First-principles data

Calculations on the (111) surface of Y6In2C (Fm-3m) (ending in Y3In over C) with r2SCAN yield a surface energy of 0.94 J/m2.

Calculations on the (101) surface of ScRhSi2 (Pnma) (ending in Sc over Si) with r2SCAN yield a surface energy of 1.74 J/m2.

Calculations on the (10-1) surface of C13H11CdCl2NO5 (P21) (ending in H over H (out of HCl), CN, H (out of C2H), C2H2 (out of C2H3), 3 C, H, H (out of C2H3), 2 C (out of C2H), Cl (out of HCl) and Cl) with r²SCAN+rVV10 yield a surface energy of 0.31 J/m2.

With r2SCAN, we obtain for the (100) surface of SrZrO3 (Pnma) (ending in 2 O over SrO) a surface energy of 1.35 J/m2.

With r2SCAN, we obtain for the (101) surface of Ti2Cu3 (I4/mmm) (ending in half a plane of Cu over Cu and Ti) a surface energy of 2.17 J/m2.

Calculations on tetragonal W2Ga5(201) (P4/mbm, No. 127) (half a layer of Ga termination above WGa) with r2SCAN yield a surface energy of 1.29 J/m2.

With r2SCAN, we obtain for tetragonal MgZnO2(102) (I-42d, No. 122) (MgZnO2 termination above MgZnO2) a surface energy of 1.35 J/m2.

With r2SCAN, we obtain for tetragonal LiGdCl4(112) (I4_1/a, No. 88) (Cl termination above 2 Cl) a surface energy of 0.25 J/m2.

Calculations on orthorhombic CsTl(001) (Fddd, No. 70) (Cs termination above Cs and 2 Tl) with r2SCAN yield a surface energy of 0.23 J/m2.

Calculations on monoclinic TlZnPO4(101) (P2_1, No. 4) (O termination above Tl2O) with r2SCAN yield a surface energy of 0.37 J/m2.

Calculations on orthorhombic CuCrZrS4(011) (Imma, No. 74) (half a layer of Cr termination above Cu) with r2SCAN yield a surface energy of 0.72 J/m2.

With r²SCAN+rVV10, we obtain for tetragonal TlSn2Br5(001) (I4/mcm, No. 140) (half a layer of Sn2Br termination above 2 Br) a surface energy of 0.30 J/m2.

Calculations on orthorhombic VCoSi(210) (Pnma, No. 62) (Si termination above V) with r2SCAN yield a surface energy of 2.49 J/m2.

With r²SCAN+U, we obtain for monoclinic BiMnGeO5(100) (C2/c, No. 15) (O termination above O and BiMnGeO) a surface energy of 0.75 J/m2.

With r2SCAN, we obtain for the (100) surface of Sr3Au4Si4 (Immm) (ending in Sr3Au4Si4 over Sr3Au4Si4) a surface energy of 0.92 J/m2.

With r2SCAN, we obtain for tetragonal Cd4BeS5(210) (I-4, No. 82) (S termination above Cd4BeS3) a surface energy of 0.48 J/m2.

Calculations on rhombohedral Mg4TeSe3(11-20) (R3m, No. 160) (Mg4TeSe3 termination above Mg4TeSe3) with r²SCAN+rVV10 yield a surface energy of 0.54 J/m2.

Calculations on orthorhombic BiMnS2Cl(001) (Pnma, No. 62) (Bi termination above SCl) with r2SCAN yield a surface energy of 0.44 J/m2.

With r²SCAN+rVV10, we obtain for triclinic Te3SeO8(101) (P-1, No. 2) (O termination above O, Se, O, Te (out of Te2O), TeO (out of Te2O), 2 O, O, O and Te) a surface energy of 0.61 J/m2.

With r²SCAN+rVV10, we obtain for orthorhombic LiSrSb(101) (Pnma, No. 62) (Li termination above Sb) a surface energy of 0.82 J/m2.

Calculations on orthorhombic BaSrZn3(0121) (Cmcm, No. 63) (Ba termination above Zn (out of Sr2Zn6), Ba, Sr2Zn5 (out of Sr2Zn6) and Ba) with r²SCAN+rVV10 yield a surface energy of 0.71 J/m2.

With r2SCAN, we obtain for a (101)-oriented surface of orthorhombic TiO(SO4) (Pnma, No. 62) (O termination above 2 O and S) a surface energy of 0.76 J/m2.

Calculations on cubic Nb3Al2C(100) (P4_132, No. 213) (half a layer of NbC termination above Al) with r2SCAN yield a surface energy of 2.68 J/m2.

With r2SCAN, we obtain for triclinic Gd2Si2O7(010) (P-1, No. 2) (O (out of 3 O) termination above O, 2 O (out of 3 O) and Si) a surface energy of 0.91 J/m2.

With r2SCAN, we obtain for the (001) surface of Ruddlesden-Popper Ba2SnO4 (I4/mmm) (ending in O over Ba) a surface energy of 0.55 J/m2.

With r2SCAN, we obtain for tetragonal BaMg2InSn(100) (P4/nmm, No. 129) (BaMg2InSn termination above BaMg2InSn) a surface energy of 0.72 J/m2.

Calculations on monoclinic Sn5S6(131) (C2/m, No. 12) (Sn5S6 termination above Sn5S6) with r²SCAN+rVV10 yield a surface energy of 0.35 J/m2.

Calculations on monoclinic Sb4As2Se3(101) (C2/m, No. 12) (Sb4As2Se3 termination above Sb4As2Se3) with r²SCAN+rVV10 yield a surface energy of 0.32 J/m2.

With r2SCAN, we obtain for rhombohedral AgIrF6(01-12) (R-3, No. 148) (F termination above 2 F) a surface energy of 0.13 J/m2.

Calculations on the (110) surface of L12 TaRh3 (Pm-3m) (ending in half a plane of Rh over TaRh) with r2SCAN yield a surface energy of 2.88 J/m2.

Calculations on chalcopyrite BeSiN2(101) (I-42d, No. 122) (half a layer of N termination above Be, N and Si) with r2SCAN yield a surface energy of 4.05 J/m2.

Calculations on orthorhombic Sr2MgBiSb(010) (Cmc2_1, No. 36) (Sr termination above Sb) with r²SCAN+rVV10 yield a surface energy of 0.74 J/m2.